Simulation summary

Crystal	Space group	Case	Method	Remark	Result
4H-SiC	P63mc	Cl on C's site next to Si on C's site, 4H polytype, charge +3, on the C site with 4 Si at 1.89 Å	DFT-r2SCAN	such values missed their lab check; the frozen core may make Si's shifts 10 to 20% too large	initial-state Si 2p binding-energy shift from the perfect crystal (one atom 1.5 Å from the defect's centre) 1.36 eV; initial-state Si 2p binding-energy shift from the perfect crystal (one atom 1.6 Å from the defect's centre) -1.51 eV; initial-state Si 2p binding-energy shift from the perfect crystal (one atom 2.7 Å from the defect's centre, the 3rd highest in value of 3 sorts there) 0.53 eV; initial-state Si 2p binding-energy shift from the perfect crystal (one atom 2.7 Å from the defect's centre, the 2nd highest in value of 3 sorts there) 0.60 eV; initial-state Si 2p binding-energy shift from the perfect crystal (one atom 2.7 Å from the defect's centre, the highest in value of 3 sorts there) 2.00 eV; initial-state Si 2p binding-energy shift from the perfect crystal (one atom 2.8 Å from the defect's centre) 2.03 eV
HfSiO4	I41/amd	Si on Hf's site next to a vacancy of O, charge +2	DFT-r2SCAN	such values missed their lab check; the frozen core may make Si's shifts 10 to 20% too large	initial-state Si 2p binding-energy shift from the perfect crystal (one atom 1.3 Å from the defect's centre) 3.04 eV; initial-state Si 2p binding-energy shift from the perfect crystal (one atom 3.1 Å from the defect's centre) 0.41 eV; initial-state Si 2p binding-energy shift from the perfect crystal (one atom 3.8 Å from the defect's centre) 0.71 eV
β-Si$_3$N$_4$	P6$_3$/m	Hf-for-Si substitution neighboring an O-for-N substitution (Hf$_\text{Si}$–O$_\text{N}$), N site (3 × Si, 1.73–1.74 Å), q = -3	DFT-r2SCAN	such values missed their lab check; the frozen core may make Si's shifts 10 to 20% too large	initial-state Si 2p binding-energy shift from the perfect crystal (mean over 2 atoms 2.2 Å from the defect's centre) -2.71 eV; initial-state Si 2p binding-energy shift from the perfect crystal (one atom 2.4 Å from the defect's centre) -1.65 eV; initial-state Si 2p binding-energy shift from the perfect crystal (one atom 3.3 Å from the defect's centre) -1.70 eV; initial-state Si 2p binding-energy shift from the perfect crystal (one atom 4.0 Å from the defect's centre) -0.90 eV